Simulation summary

## monoclinic IGZO in P2/m, vacancy on the O sublattice adjacent to a vacancy on the Zn sublattice (V_O–V_Zn), Ga and Zn ordered in rows, charge +1, spin 1/2, on the O site with 2 Ga and 2 Zn at a mean 1.99 Å, about C1 symmetry, nucleus: Zn with 4 O at 1.96 to 2.03 Å, 4.41 Å from the atom with the most spin
r²SCAN on HSE06 geometries results
zinc-67 nuclear quadrupole coupling constant (NQCC): 8.32 MHz
net spin within the atom's Voronoi cell: 0.006 electrons

## B4 zinc oxide, Cu dopant on a Zn site adjacent to a F dopant on an O site (Cu_Zn–F_O), charge +1, spin 1/2, about Cs symmetry, nucleus: Zn with 4 O at 1.96 to 1.97 Å, 3.32 Å from the atom with the most spin, mean of 2 alike
DFT-HSE06 results
zinc-67 nuclear quadrupole coupling constant (NQCC): 3.41 MHz
η: 0.77
net spin within the atom's Voronoi cell: 0.000 electrons
d-orbital spin population in the atom's PAW sphere: 0.001 electrons